First-principles data

IrPTe (P213), temperature: 300, mass of: Te, mass: 137.4 / Boltzmann equation in r2SCAN, with Te's mass set to 137.4 / share of κ_lat due to interband phonon tunnelling at 300 K (r2SCAN, Boltzmann equation, mass substitution on one element) 0.18 % / four-phonon scattering fraction for heat-carrying modes at 300 K from the Boltzmann transport equation with r2SCAN and an altered atomic mass for one element 4.8 % / mean free path above which phonons carry half of the heat at 300 K (Boltzmann transport equation, r²SCAN, altered mass for one element) 170.4 nm / a-axis lattice thermal conductivity κ_lat at 300 K with mass substitution on one element (r2SCAN, phonon BTE) 37.10 W/m-K / phonon thermal conductivity along the b axis at T = 300 K from r²SCAN Boltzmann transport calculations with the mass of one atomic species modified 37.10 W/m-K / c-axis lattice thermal conductivity at 300 K from the Boltzmann transport equation in r2SCAN with the atomic mass of one element altered 37.10 W/m-K